Computed values

Q: What does r²SCAN+rVV10 give for a top Hf atom (originally bonded to 6 F) carrying 2 NMe2 (the surface has 2 F fewer) on HfF4(100) surface (1.52 nm^2 surface supercell) (remark: a state may be metastable)?
A: The Bader net atomic charge (NAC) of Hf is 2.71 e, the sum of the Bader charges of the ligands is -0.97 e, the Δz(Hf), outward positive is 0.10 angstrom, the bond length from the Hf atom to its nearest bonded surface atom is 2.03 angstrom and the number of bonds anchoring the hafnium atom to the surface that remain is 4.